First-principles data

With PET-OMat-S (machine-learned potential), we obtain for InAgCu2 (P-3m1) a lowest zone-center optical phonon frequency (negative if imaginary) of 60.08 cm^-1.
With PBE+D3(BJ), we obtain for rhombohedral Sb2Te3 (antimony(III) telluride) (#166) (-4.5% biaxial strain parallel to (0001)) a lowest zone-center optical phonon frequency (negative if imaginary) of 50.84 cm^-1.
With r2SCAN, we obtain for tetragonal NaCsHI (#99) a lowest zone-center optical phonon frequency (negative if imaginary) of 32.75 cm^-1.
With PBEsol, we obtain for tetragonal AlGaP2 (#115) a lowest zone-center optical phonon frequency (negative if imaginary) of 116.5 cm^-1 and an average high-frequency dielectric constant of 9.466.
Calculations on WCo (P-6m2) (on the lattice of WRu) with SevenNet-0 (machine-learned potential) yield a lowest zone-center optical phonon frequency (negative if imaginary) of 49.54 cm^-1.
With PBE, we obtain for SnSi7 (R3) a lowest zone-center optical phonon frequency (negative if imaginary) of 94.18 cm^-1.
With PBE, we obtain for rhombohedral B6Sb (#166) a lowest zone-center optical phonon frequency (negative if imaginary) of 160.8 cm^-1, an average high-frequency dielectric constant of 8.464, a directionally averaged long-wavelength refractive index of 2.909 and a Δn (n_e − n_o) of 0.074.
Calculations on ZnTe (zinc telluride) (ε = +3% along [110], all other strain components zero) with PBE yield a lowest zone-center optical phonon frequency (negative if imaginary) of 155.8 cm^-1.
Calculations on MoGe (P213) with PET-OMat-S (machine-learned potential) yield a lowest zone-center optical phonon frequency (negative if imaginary) of 112.2 cm^-1.
With rigid-ion Morse (force field), we obtain for monoclinic TiGeSiO6 (#3) a lowest zone-center optical phonon frequency (negative if imaginary) of -36.63 cm^-1.
Calculations on MgZnPF (P-6m2) with PBE+D3 yield a lowest zone-center optical phonon frequency (negative if imaginary) of 100.2 cm^-1.
With PET-OMat-S (machine-learned potential), we obtain for rhombohedral CrTa2C2 (#166) a lowest zone-center optical phonon frequency (negative if imaginary) of 94.11 cm^-1.